| Compound | Symmetry | Method | E_f [eV atom⁻¹] |
|---|---|---|---|
| SrCaAgSb | F-43m | GGA-PBEsol | -0.7 |
| Cs4OBrI | I4mm | r²SCAN | -1.6 |
| Sr2CoAuC | P4/mmm | HSE | 0.0 |
| Ti3InC | Cmmm | MACE-MPA-0 (machine-learned potential) | -0.5 |
| Ga2Al2As3Sb | R3m | r²SCAN | -0.5 |
| Cr2FeCo3Ga2C2 | Fmmm | GGA-PBEsol | -0.1 |
| Mn2SiMoC4 | P3m1 | GGA-PBEsol | 0.4 |
| Hf3Si4C7 | R3m | GGA-PBEsol | -0.1 |